Calculated properties

formula; space group; method; calculated band gap [eV]; experimental value
TeO2; P42/mnm; HSE06; 0.45; TeO2 (amorphous): optical gap = 3.44 eV
Be8GeSi2As2Se7; P-4m2; HSE06; 1.72; -